At the r2SCAN level, Hf diffusion along the coincidence interface of Rh(111) with O-terminated α-quartz SiO2(0001) (matched at 13:4 surface cells, rotated by 13.9°, SiO2 strained by -1.5% and -1.5%) (remark: this method missed its lab check; an idealized interface; metastable, as the host can rebuild around the defect) shows a Hf_Rh–V_Rh pair migration barrier along [-101] of 2.20 eV, a Hf_Rh–V_Rh pair migration barrier along [1-21] of 2.20 eV, a hafnium interstitial or interstitialcy migration barrier in the [-101] direction of 2.17 eV and a hafnium interstitial or interstitialcy migration barrier in the [1-21] direction of 2.17 eV.